Compound & System & Method & Remark & Log10 of the uptake rate on W(110) over that on SiO2 (150 °C) & Log10 of the uptake rate on W(110) over that on SiO2 (250 °C) & Log10 of the uptake rate on W(110) over that on SiO2 (350 °C) \\
\hline
clean tungsten (110) versus OH-terminated amorphous SiO$_{2}$ (4.1 OH/nm²) & initial uptake of (cyclopentadienyl)tris(dimethylamido)hafnium after the inhibitor 2,2,6,6-tetramethyl-3,5-heptanedione (enol) (100 Pa; a full layer wherever it stays), precursor at 10 Pa & transition-state theory on optB88-vdW//r²SCAN+rVV10 (no better than guessing on published processes) & r2SCAN+rVV10 missed its lab check on sticking probabilities; first steps on ideal surfaces, not a film's selectivity; one patch of a glass that a learned potential made; the slab has a lower form; this approach missed its lab check on selectivity; uptake on SiO2 may be too low; uptake on W(110) is rough & -12.0 & 0.5 & 0.2 \\